Formula & Symmetry & Theory & Formation energy [eV per atom] \\
\hline
tetragonal GaGe & P4/nmm, no. 129 & PBEsol & 0.15 \\